DFT results

Formula & Case & Functional & Remark & Result \\
\hline
InAs (F-43m) with Sn on 1.56% of the As sites (2.8×10²⁰ cm⁻³) & periodic array of neutral dopants, at the undoped r2SCAN+rVV10 lattice & DFT-r2SCAN & not checked against measurements & mean linear strain ε$_{lin}$ if the fixed-cell constraint were released 0.121 %; Δa/a per unit doping concentration 4.36 Å^3; calculated band gap change due to dopant-induced lattice strain alone -0.020 eV \\
F-43m GaSb containing 2.7×10²⁰ cm⁻³ of C_Sb defects (1.56% of Sb sites) & ordered neutral dopants, lattice constants fixed at pristine r2SCAN+rVV10 values & DFT-r2SCAN & - & mean linear strain ε$_{lin}$ if the fixed-cell constraint were released -0.409 %; Δa/a per unit doping concentration -14.90 Å^3 \\
GaSb (F-43m) at 6.25% Se occupancy of the Sb site (1.1×10²¹ Se atoms per cm³) & ordered neutral dopants, lattice constants fixed at pristine r2SCAN+rVV10 values & DFT-r2SCAN & rough, as the carriers share unlike valleys & mean linear strain ε$_{lin}$ if the fixed-cell constraint were released -0.008 %; Δa/a per unit doping concentration -0.07 Å^3 \\
F-43m CdTe containing 9.0×10²⁰ cm⁻³ of Cl_Te defects (6.25% of Te sites) & ordered neutral dopants, lattice constants fixed at pristine r2SCAN+rVV10 values & DFT-r2SCAN & not checked against measurements; rough, as the carriers share unlike valleys & mean linear strain ε$_{lin}$ if the fixed-cell constraint were released 0.014 %; Δa/a per unit doping concentration 0.15 Å^3; calculated band gap change due to dopant-induced lattice strain alone -0.001 eV \\
F-43m 3C-SiC with Zn impurities filling 6.25% of the C sites (N_Zn = 3.0×10²¹ cm⁻³) & periodic dopants in the neutral charge state, lattice vectors of the r2SCAN-relaxed undoped host & DFT-r2SCAN & not checked against measurements & mean linear strain ε$_{lin}$ if the fixed-cell constraint were released 1.520 %; Δa/a per unit doping concentration 5.03 Å^3; calculated band gap change due to dopant-induced lattice strain alone 0.030 eV \\
Cd-doped GaAlAs$_{2}$ (P-4m2, 6.25% of Al sites substituted, 6.8×10²⁰ cm⁻³) & ordered alloy supercell, periodic charge-neutral doping, pristine r2SCAN lattice constants & DFT-r2SCAN & not checked against measurements & mean linear strain ε$_{lin}$ if the fixed-cell constraint were released 0.210 %; c-axis lattice strain upon cell relaxation 0.288 %; lattice strain perpendicular to the c axis upon cell relaxation 0.170 %; Δa/a per unit doping concentration 3.06 Å^3; calculated band gap change due to dopant-induced lattice strain alone -0.022 eV \\
AlAs (F-43m) at 6.25% Cd occupancy of the Al site (1.4×10²¹ Cd atoms per cm³) & periodic dopants in the neutral charge state, lattice vectors of the r2SCAN-relaxed undoped host & DFT-r2SCAN & not checked against measurements & mean linear strain ε$_{lin}$ if the fixed-cell constraint were released 0.411 %; Δa/a per unit doping concentration 3.01 Å^3; calculated band gap change due to dopant-induced lattice strain alone 0.019 eV \\
2H-WSe2 (P63/mmc) with P on 2.08% of the Se sites (6.7×10²⁰ cm⁻³) & bulk layered crystal, periodic array of neutral dopants, at the undoped r2SCAN+rVV10 lattice & r²SCAN+rVV10 & not checked against measurements; rough, as the carriers share unlike valleys & mean linear strain ε$_{lin}$ if the fixed-cell constraint were released -0.179 %; c-axis lattice strain upon cell relaxation -0.732 %; lattice strain perpendicular to the c axis upon cell relaxation 0.097 %; Δa/a per unit doping concentration -2.67 Å^3; calculated band gap change due to dopant-induced lattice strain alone -0.036 eV \\
cubic SrTiO$_{3}$ (Pm-3m) with Ce/(Ce+Ti) = 12.5% (2.1×10²¹ cm⁻³) & periodic dopants in the neutral charge state, lattice vectors of the r2SCAN-relaxed undoped host & DFT-r2SCAN & not checked against measurements; forms that distort the whole host were lower & mean linear strain ε$_{lin}$ if the fixed-cell constraint were released 1.747 %; Δa/a per unit doping concentration 8.33 Å^3; calculated band gap change due to dopant-induced lattice strain alone -0.117 eV \\
F-43m BP containing 6.7×10²⁰ cm⁻³ of Sn_B defects (1.56% of B sites) & periodic dopants in the neutral charge state, lattice vectors of the r2SCAN-relaxed undoped host & DFT-r2SCAN & not checked against measurements & mean linear strain ε$_{lin}$ if the fixed-cell constraint were released 0.487 %; Δa/a per unit doping concentration 7.27 Å^3; calculated band gap change due to dopant-induced lattice strain alone 0.020 eV \\
Zn$_{2}$SnO$_{4}$ (P$_{4122}$) doped with Ce on 3.12% of the Zn sites (7.7×10²⁰ cm⁻³) & periodic array of neutral dopants, site beside 4 O, at the undoped r2SCAN lattice & DFT-r2SCAN & not checked against measurements; the relaxation didn't fully converge & mean linear strain ε$_{lin}$ if the fixed-cell constraint were released 0.535 %; c-axis lattice strain upon cell relaxation 0.547 %; lattice strain perpendicular to the c axis upon cell relaxation 0.529 %; Δa/a per unit doping concentration 6.93 Å^3; calculated band gap change due to dopant-induced lattice strain alone -0.067 eV \\
BAs (F-43m) with C on 6.25% of the As sites (2.3×10²¹ cm⁻³) & periodic array of neutral dopants, at the undoped r2SCAN lattice & DFT-r2SCAN & not checked against measurements & mean linear strain ε$_{lin}$ if the fixed-cell constraint were released -1.247 %; Δa/a per unit doping concentration -5.46 Å^3; calculated band gap change due to dopant-induced lattice strain alone -0.039 eV \\